supported Mn_5 cluster on bare TiN(100), without surface reaction
functional: GGA-PBEsol
remark: the same calculation in r2SCAN+rVV10 missed its lab check
energy of the heaped or upright form less the flat-lying form: -0.50 eV

cleavage of the Si-N bond in Si(NH2)2(OH)-NH2 (a Si3N4 model cluster) by aqueous F⁻, 3 added explicit waters, c(etchant) = 1 mol/L, along the associative path
functional: LC-ωPBE-D3(BJ)/SMD//B3LYP-D4
remark: this method missed its lab check
Gibbs free energy of the product complex relative to the separated reactants at 25 °C: 4.2 kJ/mol